First-principles data

Ba2TcO4 (I4/mmm), double counting: following, kelvin: 600 / PBEsol+DMFT at 600 K, paramagnetic / DMFT gap in the paramagnetic phase 1.0 eV / largest long-time local moment (z component, paramagnetic DMFT) 2.6 μ_B / largest equal-time local moment ⟨m_z²⟩^(1/2) from dynamical mean-field theory (DMFT) 2.81 μ_B
LaCoMnO6 (P312), double counting: following, kelvin: 600 / PBEsol+DMFT at 600 K, paramagnetic / DMFT gap in the paramagnetic phase 0.5 eV / largest long-time local moment (z component, paramagnetic DMFT) 2.8 μ_B / largest equal-time local moment ⟨m_z²⟩^(1/2) from dynamical mean-field theory (DMFT) 3.07 μ_B
ZrCuSiAs-type LaMnAsO, double counting: following, kelvin: 600 / PBEsol+DMFT at 600 K, paramagnetic / DMFT gap in the paramagnetic phase 0.8 eV / largest long-time local moment (z component, paramagnetic DMFT) 4.5 μ_B / largest equal-time local moment ⟨m_z²⟩^(1/2) from dynamical mean-field theory (DMFT) 4.55 μ_B; vs expt.: LaMnAsO (P4/nmm): band gap 1.0 eV (approximate)